Compound, Functional, Remark, Bond dissociation enthalpy at 298 K [kJ/mol], ΔG_rxn at 298 K and 1 bar [kJ/mol], ΔG_rxn at 500 K and 1 bar [kJ/mol], ΔG_rxn at 700 K and 1 bar [kJ/mol]
the gas-phase reaction V(NHMe)4 → V(NHMe)3 + NHMe, ωB97M-V//PBE0-D3(BJ), "not checked against measurements; unsure, as CCSD(T) disagrees", 297.0, 236, 195, 155